DFT results

Compound & Symmetry & Case & Theory & Lattice constant a [Å] & Lattice constant c [Å] & Density [g/cm³] & Mean distance to the nearest neighbour [Å] & Shortest distance from N to its first shell of neighbours [Å] & Longest distance from N to its first shell of neighbours [Å] \\
\hline
Nb₅CN₄ & P6̄m2 & at 3 gigapascals & DFT (PBEsol) & 2.942 & 14.22 & 8.299 & 2.203 & 2.192 & 2.245 \\